O_i near the HfO2/SiO2/Si0.75Ge0.25(001) interface (Si0.75Ge0.25 strained to Si), 0.9 Å into the amorphous SiO2 from interface 1, the upper (001) face of Si0.75Ge0.25 against SiO2, bonded to 2 Si at charge 0, bonded to 2 Si at charge -2, Fermi level at the VBM of Si0.75Ge0.25, against O2 molecules by HSE (remark: one site in one model; its rebonding leaves an atom further out short of a bond; the defect moves or rebonds away from this site; not converged with the cell's size; not checked against measurements) -> formation energy, charge state 0 -1.26 eV, formation energy, charge state -1 -0.70 eV
N(CH3)2 adsorbate on the CoAl(110) slab with mixed Al–Co termination and a pre-existing Al adlayer of 14.3 atoms/nm², 0.91 nm² cell by optB88-vdW//rev-vdW-DF2 (remark: the same calculation in rev-vdW-DF2 missed its lab check on clean surfaces) -> E_f [CH4(g)/NH3(g)/H2(g) reference] 0.27 eV, shift in adsorption energy vs. the clean surface (positive if weaker) -0.89 eV
Al(C2H5)Cp adsorbed on Al/Cu-terminated θ-CuAl2(101) by r2SCAN+rVV10//rev-vdW-DF2 (remark: the same calculation in rev-vdW-DF2 missed its lab check) -> formation energy w.r.t. Al(s) + CH4(g) + H2(g) 6.83 eV
CH2N on the Si/Ti-terminated (0001) surface of Ti5Si3 by optB88-vdW//rev-vdW-DF2 (remark: the same calculation in rev-vdW-DF2 missed its lab check; the program warned about an electronic state) -> E_f [CH4(g)/NH3(g)/H2(g) reference] -0.69 eV
self-trapped holes (a peroxide at charge +2) in amorphous Ga-Zn oxide (Ga:Zn = 2:1), mean over sites at the top of the valence band, Fermi level at the conduction band minimum, against the perfect film by HSE06 (relaxed in HSE06) (remark: a learned potential made the glass; not checked against measurements, and a related check on crystals missed) -> formation energy of the defect in the +2 charge state 4.85 eV, formation energy of the defect in the +1 charge state 2.71 eV
interstitial F near the a-HfO2/a-InGaZn4O7 interface, 0.4 Å into the amorphous InGaZn4O7 from interface 2, bonded to 2 Hf at charge +1, bonded to 1 Hf at charge -1, Fermi level at the VBM of amorphous InGaZn4O7, against F2 molecules by r²SCAN (remark: one site in one model; its depth differs with its charge; not checked against measurements) -> formation energy, charge state -1 -0.86 eV
SiHCl2 adsorbed on Si-terminated PtSi(011) (axes b < a < c) precovered with 4.4 PF3 per nm², 1.58 nm² cell by optB88-vdW//rev-vdW-DF2 (remark: the same calculation in rev-vdW-DF2 missed its lab check on clean surfaces; the surface itself rearranges; the layer rearranges into a higher form than its reference, and a lower one may exist; an adsorbed state may be short-lived; the layer has a lower arrangement that the search missed; the search may have missed a lower arrangement of the layer) -> E_f [HCl(g)/SiH4(g)/H2(g) reference] -2.37 eV, shift in adsorption energy vs. the clean surface (positive if weaker) 0.35 eV
CH3CH2CH2C adsorbed on the Rh(100) surface by RPBE//rev-vdW-DF2 (remark: the same calculation in rev-vdW-DF2 missed its lab check) -> formation energy with CH4(g) and H2(g) as reference states 3.23 eV
interstitial H atom near the interface of Al0.5Ga0.5N strained in-plane to GaN(0001), 5.1 Å into the GaN from interface 2, the N face, (000-1), of GaN against Al0.5Ga0.5N, bonded to 1 N at charge +1, bonded to 3 Ga at charge -1, Fermi level at the VBM of GaN, against H2 molecules by HISS (remark: one site in one model; its depth differs with its charge; not checked against measurements) -> formation energy, charge state +1 -1.26 eV
substitutional Si on the C site near the interface of SiO2 on the polar faces of 4H-SiC, model 3, 0.7 Å into the 4H-SiC from interface 1, the Si face, (0001), of 4H-SiC against SiO2, at a site bonded to 4 Si, Fermi level at the VBM of 4H-SiC, against Si and graphite by HISS (remark: one site in one model; not checked against measurements) -> formation energy, charge state +2 2.06 eV, formation energy, charge state +1 2.55 eV, formation energy, charge state 0 2.66 eV
SiH2CH3 adsorbed on CsCl-type RuSi(110), Ru/Si termination, Si precoverage 14.4 nm⁻², 0.97 nm² cell by r2SCAN+rVV10//rev-vdW-DF2 (remark: the same calculation in rev-vdW-DF2 missed its lab check on clean surfaces; the surface itself rearranges) -> E_f [CH4(g)/SiH4(g)/H2(g) reference] -0.12 eV, shift in adsorption energy vs. the clean surface (positive if weaker) 1.13 eV
interstitial F in amorphous In-Ga-Zn oxide (In:Ga:Zn = 1:2:1), at a site where it rests at charge -1 as a fluoride ion, with F bonded to Ga at 1.87 Å, In at 2.18 Å, Fermi level at the conduction band minimum, against ½F2 by DD-PBE0 (remark: a learned potential made the glass; not checked against measurements; one site in one model; may include the glass's own relaxation; includes a lasting rearrangement of the glass) -> formation energy of the defect in the -1 charge state -4.47 eV
molecule of O2 occupying an interstice in an amorphous oxide of In and Ga in the atomic ratio 1:5, at a site beside a void where it rests at charge 0 as a triplet O2 molecule, with O bonded to no metal, and O bonded to no metal, Fermi level at the conduction band minimum, against O2 gas by DD-PBE0 (remark: a learned potential made the glass; not checked against measurements, and a related check on crystals missed; without dispersion; one site in one model) -> formation energy of the defect in the 0 charge state 1.21 eV, formation energy of the defect in the -2 charge state -1.84 eV
CH2 adsorbate on Mo(110) precovered with ethylcyclopentadienyl at an areal density of 2.3 nm⁻², 1.75 nm² cell by RPBE//rev-vdW-DF2 (remark: the same calculation in rev-vdW-DF2 missed its lab check on clean surfaces) -> formation energy with CH4(g) and H2(g) as reference states 1.18 eV
Al(hfac) adsorbed on Al/Cu-terminated η2-CuAl(001) (axes b < c < a), hfac: hexafluoroacetylacetonate by rev-vdW-DF2 (remark: this method missed its lab check) -> ΔE_form, energy zero set by solid Al and H2O, CH4, HF and H2 gases 6.45 eV
Ga on Hf's site near the interface of amorphous HfO2 on amorphous In3GaZn2O8, 0.7 Å into the amorphous HfO2 from interface 2, at a site bonded to 8 O, Fermi level at the VBM of amorphous In3GaZn2O8, against α-Ga and hcp Hf by HISS (remark: one site in one model; a hybrid's energy for a metal is a doubtful reference; not checked against measurements) -> formation energy, charge state 0 7.59 eV, formation energy, charge state -1 9.15 eV
Hf(cyclo[CCHCHCHCH])(CH3)2Cp adsorbed on Si-terminated HfSi(210) (axes b < c < a) by RPBE//rev-vdW-DF2 (remark: the same calculation in rev-vdW-DF2 missed its lab check; an adsorbate's ring lies on the surface, and has nearly left its metal) -> formation energy w.r.t. Hf(s) + CH4(g) + H2(g) 13.50 eV
CHCCHCHCHC adsorbed on Al/Ru-terminated RuAl(110) by rev-vdW-DF2 (remark: this method missed its lab check) -> formation energy with CH4(g) and H2(g) as reference states 5.59 eV
As vacancy near the interface of In0.5Al0.5As strained in-plane to the In0.5Ga0.5As(001) lattice, 9.5 Å into the In0.5Ga0.5As from interface 2, at a site bonded to 2 Ga + 2 In, Fermi level at the VBM of In0.5Ga0.5As, against grey As by HSE (remark: one site in one model; not converged with the cell's size; not checked against measurements) -> formation energy, charge state -1 3.53 eV
CHC(CH)N adsorbed on Co/Si-terminated CoSi2(110) by rev-vdW-DF2 (remark: this method missed its lab check) -> E_f [CH4(g)/NH3(g)/H2(g) reference] 3.07 eV
an O vacancy near the interface of monoclinic ZrO2(001) on amorphous SiO2, 1.8 Å into the monoclinic ZrO2 from interface 2, at a site bonded to 3 Zr, Fermi level at the VBM of monoclinic ZrO2, against O2 molecules by r²SCAN (remark: one site in one model; not checked against measurements) -> formation energy, charge state +1 3.17 eV, formation energy, charge state 0 6.63 eV, formation energy, charge state -1 10.99 eV
H_i near the interfaces of Hf0.5Zr0.5O2 with a SiO2 interlayer on Si(001), 6.5 Å into the Si from interface 1, the upper (001) face of Si against SiO2, bonded to 2 Si at charge +1, bonded to 1 Si at charge -1, Fermi level at the VBM of Si, against H2 molecules by r²SCAN (remark: one site in one model; its depth differs with its charge; not checked against measurements) -> formation energy, charge state -1 2.15 eV
Ir(cyclo[C(CH2)CHCHCHCH])(cod) adsorbed on Ir(100), cod: 1,5-cyclooctadiene by r2SCAN+rVV10//rev-vdW-DF2 (remark: the same calculation in rev-vdW-DF2 missed its lab check; an adsorbate's ring lies on the surface, and has nearly left its metal) -> formation energy w.r.t. Ir(s) + CH4(g) + H2(g) 11.25 eV
vacant oxygen site near the boundary between the Al2O3 overlayer and indium-terminated InP(001), 0.7 Å into the amorphous Al2O3 from interface 2, the lower cation-terminated (001) face of InP against Al2O3, at a site bonded to 2 Al + 1 In, Fermi level at the VBM of InP, against O2 molecules by HSE (remark: one site in one model; not checked against measurements) -> formation energy, charge state +1 4.80 eV, formation energy, charge state 0 4.83 eV
SiCl3 adsorbed at 3.8 SiCl nm⁻² precoverage on the Ni-terminated δ-Ni2Si(100) surface (axes b<a<c), 1.05 nm² cell by r2SCAN+rVV10//rev-vdW-DF2 (remark: the same calculation in rev-vdW-DF2 missed its lab check on clean surfaces) -> E_f [HCl(g)/SiH4(g)/H2(g) reference] -4.34 eV, shift in adsorption energy vs. the clean surface (positive if weaker) -0.11 eV
HCO adsorbed on the Al-terminated Ni2Al3(10-11) surface by rev-vdW-DF2 (remark: this method missed its lab check) -> E_f [CH4(g)/H2O(g)/H2(g) reference] -0.09 eV
an O vacancy near the interface of amorphous Y2O3 on amorphous SiO2, 4.3 Å into the amorphous SiO2 from interface 1, at a site bonded to 2 Si, Fermi level at the VBM of amorphous Y2O3, against O2 molecules by HISS (remark: one site in one model; not checked against measurements) -> formation energy, charge state +1 4.86 eV, formation energy, charge state 0 5.82 eV
SiH3SiH2SiH2 adsorbed on Si-terminated Mo3Si(110) precovered with 8.9 Si per nm², 1.35 nm² cell by r2SCAN+rVV10//rev-vdW-DF2 (remark: the same calculation in rev-vdW-DF2 missed its lab check on clean surfaces) -> formation energy with SiH4(g) and H2(g) as reference states -0.90 eV
AlH2 on Al-terminated Al3Ta(110) with 17.9 Ta atoms per nm² preadsorbed, 1.4 nm² cell by RPBE//rev-vdW-DF2 (remark: the same calculation in rev-vdW-DF2 missed its lab check on clean surfaces; an adsorbed state may be short-lived) -> ΔE_form with Al(s) and H2(g) as reference states -1.92 eV, shift in adsorption energy vs. the clean surface (positive if weaker) -1.98 eV
Me-amd adsorbed on Ru(10-15) precovered with 13.3 O per nm², 1.35 nm² cell, Me-amd: N,N'-dimethylacetamidinate by r2SCAN+rVV10//rev-vdW-DF2 (remark: the same calculation in rev-vdW-DF2 missed its lab check on clean surfaces; the layer rearranges into a higher form than its reference, and a lower one may exist; the search may have missed a lower arrangement of the layer) -> E_f [CH4(g)/NH3(g)/H2(g) reference] 3.22 eV, shift in adsorption energy vs. the clean surface (positive if weaker) 0.99 eV
O vacancy near the interface of amorphous HfO2 on monolayer WSe2, 4.6 Å into the amorphous HfO2 from interface 1, at a site bonded to 4 Hf, Fermi level at the VBM of monolayer WSe2, against O2 molecules by HISS (remark: one site in one model; not checked against measurements) -> formation energy, charge state +1 4.78 eV, formation energy, charge state 0 6.45 eV
interstitial H in amorphous In2O3 (in cells of 150 atoms), mean over sites, Fermi level at the conduction band minimum, against ½H2 by r²SCAN (remark: a learned potential made the glass; not checked against measurements) -> formation energy of the defect in the +1 charge state -1.44 eV, formation energy E_f of the -1 charge state (-1 state restricted to the hydride) 1.90 eV